Q: What does PBEsol give for rhombohedral K12Ti13Te26 [R-3] (remark: the magnetic order is undecided)?
A: The largest atomic moment is 0.81 μB, the magnetisation is 0.09 T, the size of the spin polarisation at Fermi level is 58 % and the lead of parallel spins over the best other order is 0.0 meV per magnetic atom.

Task: estimate the r²SCAN result for Ti3Nb2Sb [P-3c1].
Answer: largest atomic moment 0.36 μB, magnetisation 0.13 T, size of the spin polarisation at Fermi level 3 % and lead of parallel spins over the best other order 9 meV per magnetic atom